r²SCAN run on AlTiN2 (P4/mmm) finished: Eliashberg coupling constant λ = 0.49, Σλ_ν/λ for the three lowest phonon branches (ν = 1–3) = 57 %, superconducting critical temperature Tc = 2.2 K, Tc^aniso = 19 K, McMillan superconducting critical temperature = 2.6 K, Allen-Dynes superconducting critical temperature = 2.6 K